DFT results

* Mo_Al near the amorphous Al2O3/MoS2 monolayer heterointerface, d = 5.0 Å from interface 1 into a-Al2O3, local coordination 4 × O: HISS (remark: one site in one model; shallow levels aren't counted; includes a wider rearrangement of the stack) stable charge with the Fermi level at the VBM of monolayer MoS2 2 e, stable charge with the Fermi level at the CBM of monolayer MoS2 1 e